* fluorine substituting for oxygen in amorphous gallium zinc oxide with Ga:Zn = 5:1, on a threefold-coordinated O site with Ga neighbors at 1.84, 1.88 and 1.90 Å in the pristine host: HSE06 (relaxed in HSE06) (remark: a learned potential made the glass; not checked against measurements; one site in one model) energy of reaction of ½F₂ with the oxygen vacancy of charge 0 to give a filled site of charge +1 (Fermi level at the bottom of the conduction band, negative if energetically favourable) -3.90 eV, energy of reaction of ½F₂ with the oxygen vacancy of charge +2 to give a filled site of charge +1 (Fermi level at the bottom of the conduction band, negative if energetically favourable) -5.40 eV
* substitutional N at the O site in amorphous InGaZnO₄, at a host O position coordinated by Ga (1.92 Å), Zn (2.00 Å), Ga (2.11 Å) and In (2.25 Å) before substitution: DFT (r2SCAN) (remark: a learned potential made the glass; not checked against measurements, and a related check on crystals missed; one site in one model; includes a lasting rearrangement of the glass) energy of reaction of ½N₂ with the oxygen vacancy of charge 0 to give a filled site of charge -1 (Fermi level at the bottom of the conduction band, negative if energetically favourable) -0.49 eV, energy of reaction of ½N₂ with the oxygen vacancy of charge +2 to give a filled site of charge -1 (Fermi level at the bottom of the conduction band, negative if energetically favourable) 0.32 eV